We ran TM on a (010)-oriented Y5HfP6 surface (C2/m) (17.6-Å-thick slab) and found that its calculated band gap is 0.0 eV.
When a (110)-oriented RhCo4Ga5 surface (P4/mmm) (4.1-Å-thick slab) is calculated with DFT (LDA), the magnetic moment is 0.2 μB per atom.
When a sheet of VSnS4 (Pmn21) (1 layer) is calculated with r2SCAN+rVV10, the largest spin moment on one atom is 1.127 μB.
We ran DFT-PBEsol on a (10-10) film of Rb2AgRhCl6 (about 12 Å thick (on the ordered crystal's own axes), with Cs for the outermost Rb) and found that its mean distance to the nearest neighbour is 2.574 Å, its height between the outermost atoms is 9.782 Å and its distance from a replaced site to the nearest atom of the rest of the film is 3.366 Å.
When a (010)-oriented Sc6Se5S surface (C2/m) (11.4-Å-thick slab) is calculated with r2SCAN+D3(BJ), the work function is 3.0 eV.
When vanadium substituting for gallium in rock salt GaN (Fm-3m) (1 out of 16) is calculated with DFT-PBEsol, the net spin moment of the cell is 1.94 μB and the largest spin moment on one atom is 1.706 μB.
We ran DFT-PBEsol on a neutral Ge vacancy (site 3 of 3) in Sn3Ge5 (Pmm2) (32-atom cell) and found that its density of states within about 0.4 eV of the Fermi level is 0.235 states/eV per atom.
We ran r2SCAN+rVV10 on TiPd3Zn2 (P4/mmm) and found that its density of states within about 0.4 eV of the Fermi level is 0.429 states/eV per atom, its spin polarisation near the Fermi level is 18.62 % and its largest spin moment on one atom is 0.669 μB.
When the (100) surface of NiAuSn2 (Pmmn) (7.7 Å film) is calculated with DFT-HSE06, the density of states within about 0.2 eV of the Fermi level is 0.415 states/eV per atom.
We ran HISS on Mg5Ag6Al (C2/m) and found that its density of states within about 0.4 eV of the Fermi level is 0.225 states/eV per atom.
When a neutral missing zinc atom (next to 3 Cu and 5 Zn) in La3Cu4Zn7 (C2/m) (28-atom simulation cell, with respect to the elemental phases) is calculated with DFT-r2SCAN, the formation energy is 1.4 eV.
We ran DFT-r2SCAN on the (010) surface of ZrNiB4 (Cmmm) (9.1 Å film) and found that its density of states within about 0.2 eV of the Fermi level is 0.231 states/eV per atom.
When a neutral missing iodine atom in K2FeO6I (Fm-3m) (40-atom simulation cell, with respect to the elemental phases) is calculated with DFT-PBEsol (remark: not the ground state), the formation energy is 5.1 eV.
When a neutral missing copper atom in Ba4IrCuZn2 (P-6m2) (32-site supercell) is calculated with DFT-r2SCAN, the mean outward shift of the defect site's first shell of neighbours is 0.185 Å and the largest shift of a host atom is 0.185 Å.
We ran DFT-r2SCAN on SrTa2O6 (C2/m) and found that its calculated smallest direct gap is 4.700 eV. In experiments on SrTa2O6 (orthorhombic, Pnma), the band gap is 4.4 eV.
We ran DFT-r2SCAN on a (0001)-oriented Au2Ga2Sn surface (P63/mmc) (19.1-Å-thick slab) and found that its work function is 4.2 eV.
When gold substituting for mercury in K2HgGeI6 (R3) (1 out of 4) is calculated with DFT-HSE06, the calculated gap between filled and empty levels is 0.000 eV.
We ran DFT-PBEsol on a (010)-oriented MgCuInTe3 surface (Cm) (6.6-Å-thick slab) and found that its ionization energy is 4.9 eV.
We ran r2SCAN+rVV10+SOC on a (110)-oriented Nb3SiN surface (Cmcm) (6.3-Å-thick slab) and found that its work function is 3.9 eV.
We ran MS1 on a neutral magnesium-on-platinum antisite in MgPtPdAg (Pmmm) (32-atom simulation cell, with respect to the elemental phases) (remark: doubtful: it includes the strain energy of another functional's geometry) and found that its formation energy is -0.5 eV.
When the (010) surface of AgBi2S3Cl (P21/m) (4.0 Å film) is calculated with PET-OMat-S (machine-learned potential), the surface energy is 0.2 J/m².
When CdHgSe2 (P1) is calculated with DFT-r2SCAN, the lattice constant a is 4.359 Å, the lattice constant b is 7.530 Å and the lattice constant c is 7.546 Å.
When a 2D sheet of Ag2WSe4 (I-42m) (1-layer slab) is calculated with HISS, the electron effective mass is 1.82 electron masses.
When CoAl3 (P63/mmc) is calculated with DFT-r2SCAN, the lattice constant a is 4.116 Å, the lattice constant c is 7.500 Å, the density is 4.222 g/cm³, the mean distance to the nearest neighbour is 2.416 Å and the shortest distance between two atoms is 2.376 Å.